Compound  Space group  System  Functional  Remark  Result
hydroxylated bixbyite In2O3(111) surface with 3.4 bridging OH groups per nm²  -  reacted MoF6 (split into F5MoO (with O from the slab, on In) and F (on In)), coverage 0.56 per nm²  r²SCAN on r²SCAN+rVV10 geometries  other products may be lower  adsorbate-induced VL shift vs. the surface before adsorption 0.73 eV
W diffusion along the coincidence interface of Ru(0001) with N-terminated wurtzite AlN(000-1)  -  matched at 4:3 surface cells, rotated by 30°, AlN strained by 0.5% and 0.5%  RPBE  the same calculation in r2SCAN missed its lab check; an idealized interface  E_seg relative to the most stable bulk Ru site (negative = bound) -0.35 eV
one Si atom on free-standing monolayer 1H-WSe2 with two Se vacancies, one in each face and as close as they can be  -  -  HSE06-D3(BJ) on r²SCAN+rVV10 geometries  r2SCAN+rVV10 missed the one such barrier measured; bonds of the sheet break open; partly strain, at r2SCAN+rVV10's lattice constant  energy of the penetration transition state with respect to the isolated atom -3.06 eV; relative energy of the penetration transition state, pristine-sheet adatom reference -1.68 eV
InGaZnO4 (amorphous)  -  reaction Zn-O + H2S → Zn-SH + H-O of one molecule with one Zn-O bond, at one 2 Å bond picked for a low transition state, with the attacked Zn bonded to 4 O, and the leaving O to 1 Ga, 2 Zn and 1 In at angles of 111°, 120° and 122° to the bond  PBE0-D3(BJ) on r²SCAN+rVV10 geometries  not checked against measurements; a learned potential made the glass; other bonds change too; the search is unsure in glasses with a metal  ΔE(free molecule + empty glass → pre-reaction complex) 1.49 eV
AuAl2  Fm-3m  Sb on Au's site, rich limits set by the pure elements or spontaneous vacancies, ignoring other compounds  r2SCAN  not checked against measurements  solution energy of Sb under Au-rich conditions, relative to bulk Sb 1.87 eV; solution energy of Sb under Al-rich conditions, relative to bulk Sb 0.42 eV
amorphous In-Zn-O with In:Zn = 1:1  -  In atom (bonded to 5 O; to 6 O without the defect; 2.52 Å from the defect) at an O vacancy (charge +2; the missing O was bonded to 4 In; nearest metals In at 2.3 Å, In at 2.5 Å, In at 2.7 Å, In at 2.8 Å and Zn at 3.1 Å)  r2SCAN  such values missed their lab check, which had only other elements; a learned potential made the glass; includes a lasting rearrangement of the glass; the sign means little, as η is near 1  ¹¹⁵In nuclear quadrupole coupling constant (C_Q) -181 MHz; asymmetry parameter of the nuclear quadrupole interaction 0.96
CH3N(CH3)CH2CHNCH2* → CH3N(CH3)CH2CHNCH* + H* on the Al-terminated NiAl(100) surface  -  -  r²SCAN+rVV10//rev-vdW-DF2  not checked against measurements  ΔE of reaction with adsorbates at infinite separation -0.09 eV
amorphous In-Ga-O with In:Ga = 2:1  -  O atom (neighbours Ga at 1.82 Å (which has 4 O), Ga at 1.93 Å (5 O), In at 2.09 Å (6 O); 2.7 Å from the defect) at an O vacancy holding one H (charge -1; as H on metal; the missing O was bonded to 1 In and 2 Ga; nearest metals Ga at 1.7 Å, Ga at 1.9 Å, In at 1.9 Å, In at 3.2 Å and In at 3.3 Å)  LAK ΔSCF on r²SCAN geometries  not checked against measurements; a learned potential made the glass; it may ionize in a larger cell; metals trap two of the electrons, and in HSE06 such forms are almost never as stable as charge +1; without the cell's charged background, about 0.2 eV higher per unit of positive charge  O 1s binding energy relative to the average for oxygen in the defect-free film -0.01 eV
HF/HCl attack on the Si–N bond of Si(OSiH3)3–NHSiH3 (SiON cluster model) in water  -  3 further explicit waters, etchant at 1 mol/L, its parts already together, associative path  LC-ωPBE-D3(BJ)/SMD//B3LYP-D4  this method missed its lab check; ωB97M-V's Si-N barriers are far below those from measured etch rates  ΔG‡(25 °C, largest rise from reactants or any earlier minimum) 36.8 kJ/mol; per-bond log10 TST rate (rate in s⁻¹) for 1 M preassociated etchant at T = 25 °C 6.4
Al–H bond cleavage in adsorbed AlH on Pt(111), leaving Al* and H*  -  -  harmonic transition-state theory on rev-vdW-DF2  this method missed its lab check on barriers; no saddle, as the path falls straight to the products  log₁₀ of the forward rate constant kf (s⁻¹) at 200 °C 11.2; log₁₀ of the forward rate constant kf (s⁻¹) at 300 °C 11.6; log₁₀ of the forward rate constant kf (s⁻¹) at 400 °C 11.8; log10 of the reverse rate constant in s⁻¹ at 300 °C, per site at unit coverages 11.3
clean Al(110) + 17.8 Br/nm²  -  recoil ejection of Br from the surface, kick along the outward normal to the Br atom, which has 1 Br-Al bond to the surface and is outermost, 0.90 nm² cell at 0 K, one trajectory after a recoil of 5.424 eV, the departing fragment being the kicked atoms with any ligands that hung on them, less any that have broken away  r²SCAN molecular dynamics  -  vertical rise of the escaping fragment at 15.4 fs 0.54 angstrom; vertical rise of the escaping fragment at 32.02 fs 1.08 angstrom; vertical rise of the escaping fragment at 47.72 fs 1.52 angstrom; vertical rise of the escaping fragment at 69.84 fs 2.03 angstrom; vertical rise of the escaping fragment at 99.27 fs 2.52 angstrom; vertical rise of the escaping fragment at 141.59 fs 3.04 angstrom
polar Pca2₁ phase of HfO2 with 6.25 cat.% In and compensating vacancies on 1.56% of O sites  -  (001) film at -2% biaxial strain, one quasi-random Hf30In2O63 cell, uniform polarization reversal with oxygen crossing the cation planes, through Pbcm  HSE06 on r²SCAN+rVV10 geometries  -  calculated energy band gap (at the transition state) 4.94 eV
2H-MoTe2 (P63/mmc) substitutionally doped with nitrogen to 2.6×10²⁰ cm⁻³ (1% of the tellurium sites)  -  bulk layered crystal, periodic array of neutral dopants, at the undoped r2SCAN+rVV10 lattice, no spin-orbit coupling  r²SCAN on r²SCAN+rVV10 geometries  not checked against measurements; its carriers are neither clearly free nor bound  Ec(K) − E_CBM in the undoped host 0.138 eV; variation with doping of Ec,K − E_CBM -0.054 eV; E_VBM − Ev(K) in the undoped host 0.071 eV
β-gallium oxide  -  Fe-on-Ga substitution next to a Li-on-Ga substitution (Fe_Ga–Li_Ga), charge -1, spin 2, on the Ga site with 4 O at a mean 1.84 Å and the Ga site with 6 O at a mean 2.00 Å, about C1 symmetry, nucleus: O with 2 Ga at 1.86 to 1.94 Å and 1 Fe at 1.95 Å, 1.95 Å from the atom with the most spin  HSE06  -  smallest-magnitude principal value of the ¹⁷O hyperfine tensor -11.3 MHz; ¹⁷O A-tensor eigenvalue of intermediate magnitude -16.3 MHz; ¹⁷O HFC principal value Aii (greatest in magnitude) -22.7 MHz; core contribution to the ¹⁷O Fermi contact term 4.63 MHz
amorphous LaAlO3  -  reaction Al-O + H2 → Al-H + H-O of one molecule with one Al-O bond, at one 1.76 Å bond picked for a low transition state, with the attacked Al bonded to 4 O, and the leaving O to 1 Al and 3 La at angles of 84°, 123° and 131° to the bond  r²SCAN+rVV10  a learned potential made the glass; other bonds change too; the attacked bond doesn't fully break  reaction-energy zero-point correction ΔZPE (free gas and pristine glass as reference) 0.21 eV
reaction Ni(iPr-dad)2* → Ni(CH3CH(CH3)NCHCHNC(CH3)CH3)(iPr-dad)* + H* on Ni/Si-terminated NiSi(111) precovered with 3.9 I per nm²  -  1.54 nm² cell, iPr-dad: 1,4-diisopropyl-1,4-diazabutadiene  RPBE//rev-vdW-DF2  it binds differently on the clean surface  transition-state destabilisation relative to the clean surface, both energies referenced to the gas (positive = less stable) 1.60 eV